Calculated properties

- Na4WO5 (space group P21/c): r2SCAN meta-GGA calculated density 4.99 g cm⁻³, E<sub>compound</sub> − E<sub>competing</sub> phases -130 meV/atom, cohesive energy of the solid 4.82 eV per atom
- Zn<sub>2</sub>Nb<sub>2</sub>Se<sub>5</sub> (space group P3m1, no. 156): r²SCAN+rVV10 formation energy from the elements -0.72 eV per atom
- B<sub>2</sub>O<sub>2</sub>S (space group R32, no. 155): HSE06 hybrid DFT theoretical min. direct gap 5.22 eV
- Re<sub>3</sub>OsN (space group Pmma, no. 51): r2SCAN meta-GGA average volume per atom 12.6 Å3/atom
- B<sub>3</sub>NO<sub>6</sub> (space group P1, no. 1): r2SCAN meta-GGA bulk modulus 6 GPa
- Mn<sub>5</sub>Rh<sub>4</sub>Pt(0001) slab (space group R-3m, no. 166): r2SCAN meta-GGA specific surface energy 2.30 J/m²
- MnGeTeO<sub>6</sub> (space group P4<sub>2</sub>nm, no. 102): r²SCAN+U+rVV10 max. atomic moment 4.09 Bohr magnetons, volume magnetization μ<sub>0M</sub> 0.00 T, modulus of the electron spin polarization P(E<sub>F</sub>) 0.00 %, energy by which FM order is favored over the best competing order -6 meV per magnetic atom
- pentaniobium trisilicide (space group I4/mcm, no. 140), compare: mixture: LDA against the same mixture relaxed again LDA energy relative to the mixture of competing phases -54 meV/atom
- K2Na2Li2Co2O5 (space group P42/mnm): r²SCAN+U formation energy from the elements -1.51 eV per atom
- LaMoN<sub>3</sub>(110) slab (space group Pna2<sub>1</sub>, no. 33): r2SCAN meta-GGA specific surface energy 1.35 J/m²
- NdScTe<sub>3</sub> (space group C2/m, no. 12), no spin: r²SCAN+rVV10 average volume per atom 31.0 Å3/atom
- Ta<sub>2</sub>Se<sub>5</sub> (space group P2<sub>1</sub>/m, no. 11): r²SCAN+rVV10 formation energy from the elements -0.81 eV per atom